Simulation summary

aqueous oxidation of a corner SiF-Si linkage in an H-terminated 10-atom Si cluster that represents the (111) surface, by H2O2 in the presence of NH3, 3 extra explicit H2O, preassociated etchant at 1 mol/L, multistep oxidation
functional: ωB97M-V/C-PCM//B3LYP-D4
remark: this method missed its lab check; the change with temperature is unreliable
base-10 logarithm of the per-bond Eyring rate in s⁻¹ at 80 °C and a pre-associated etchant concentration of 1 mol L⁻¹: 4.0

N on O's site near the interface of amorphous Al2O3 on amorphous InGa3Zn2O8, 1.8 Å into the amorphous Al2O3 from interface 1, at a site bonded to 2 Al + 1 Ga
functional: HSE06
remark: one site in one model; shallow levels aren't counted; includes a wider rearrangement of the stack; a more oxidized form may be more stable
q(EF = E_VBM), a-InGa3Zn2O8: 3 e
stable charge state at the CBM of amorphous InGa3Zn2O8: -1 e

a shorted capacitor of polar (Pca21) Hf0.5Zr0.5O2 (001) between Mo(110) electrodes, 8 cation planes thick, ordered alloy, bcc Mo strained to fit the film, abrupt single-domain model, polarization counted from cubic fluorite, with Ta in place of the metal of the electrode's first plane at its top interface, polarized toward the top interface
functional: PBEsol on r2SCAN+rVV10 geometries
remark: not checked against measurements
Ez in the film (+z along the out-of-plane polarization): -1.7 MV/cm

hydroxylated α-cristobalite SiO2(101) (single silanols, 4.9 OH/nm²), band of the O-H stretch of OH bonded to Si (one mode per cell) at the reacting site before the step Si-O-H* + HfCl4 → Si-O-HfCl3* + HCl (earlier: SiCl4 binds at O-H and loses Cl as HCl, then H2O replaces the grafted group's Cl with OH, releasing HCl (three times)), A_cell = 1.6 nm²
functional: PBEsol
remark: not checked against measurements; rough, from few k-points
IIR per cell (in-plane, x + y): 4.4 km/mol